a ferroelectric o-phase (Pca21) HfO2 (001) layer between two grounded Mo (110) contacts (8 cation planes thick, bcc Mo strained to fit the film, abrupt single-domain model, polarization counted from cubic fluorite, with 1/2 O removed and 1/2 N added for each outermost cation at its top interface, polarized away from the top interface) was studied in r2SCAN+rVV10 (remark: not checked against measurements), where its out-of-plane polarization in the film's middle as a share of the bulk's equals 103 %. Within r2SCAN+rVV10, a ferroelectric o-phase (Pca21) ZrO2 (111) layer between two grounded Ru (0001) contacts (8 cation planes thick, hcp Ru strained to fit the film, abrupt single-domain model, polarization counted from cubic fluorite) (remark: not checked against measurements) is found to have an out-of-plane polarization in the film's middle as a share of the bulk's of 109 %. Within r2SCAN+rVV10, the RuAl(110)/w-ZnO(0001)/RuAl(110) heterostructure under short-circuit boundary conditions (8 cation planes thick, CsCl-type RuAl strained to fit the film, abrupt single-domain model) (remark: not checked against measurements; the electrode is strained by up to 6.2%; an electrode reconstructed; carriers spilled into the film in r2SCAN+rVV10, so barriers and fields reflect a pinned band edge, not the interface) is found to have an out-of-plane polarization in the film's middle as a share of the bulk's of 104 %. a ferroelectric o-phase (Pca21) Hf0.5Zr0.5O2 (001) layer between two grounded W (110) contacts (8 cation planes thick, ordered alloy, bcc W strained to fit the film, single domain, polarization counted from cubic fluorite, with Ga in place of all the outermost cations and 1/2 O removed for each outermost cation at its top interface, polarized toward the top interface) was studied in r2SCAN+rVV10 (remark: not checked against measurements; an interface reacted), where its out-of-plane polarization in the film's middle as a share of the bulk's equals 105 %. a shorted FeCAP made of (001)-oriented Pca21 Hf0.5Zr0.5O2 and (100)-oriented, oxygen-terminated RuO2 electrodes (8 cation planes thick, ordered alloy, rutile RuO2 strained to fit the film, abrupt single-domain model, polarization counted from cubic fluorite, with 1/2 O removed and 1/2 F added for each outermost cation at its top interface, polarized toward the top interface) was studied in r2SCAN+rVV10 (remark: not checked against measurements; an electrode reconstructed), where its out-of-plane polarization in the film's middle as a share of the bulk's equals 71 %. a w-Al0.67Sc0.33N(0001) capacitor (Pt(111) electrodes, shorted, V = 0) (8 cation planes thick, ordered alloy with zigzag chains of the rarer cation, fcc Pt strained to fit the film, abrupt single-domain model, with Ru in place of the metal of the electrode's first plane at its top interface, polarized toward the top interface) was studied in r2SCAN+rVV10 (remark: not checked against measurements), where its out-of-plane polarization in the film's middle as a share of the bulk's equals 100 %. Within r2SCAN+rVV10, a tetragonal P4mm PbZr0.5Ti0.5O3(001) ferroelectric capacitor with Au(001) electrodes under short-circuit boundary conditions (16 cation planes thick, ending in (Zr,Ti)O2 below and PbO above, ordered alloy, fcc Au strained to fit the film, abrupt single-domain model, polarized away from the top interface) (remark: not checked against measurements) is found to have an out-of-plane polarization in the film's middle as a share of the bulk's of 83 %. Within r2SCAN+rVV10, a ferroelectric o-phase (Pca21) Hf0.5Zr0.5O2 (001) layer between two grounded Cr (110) contacts (8 cation planes thick, ordered alloy, bcc Cr strained to fit the film, abrupt single-domain model, polarization counted from cubic fluorite) (remark: not checked against measurements; the electrode is strained by up to 5.4%) is found to have an out-of-plane polarization in the film's middle as a share of the bulk's of 104 %.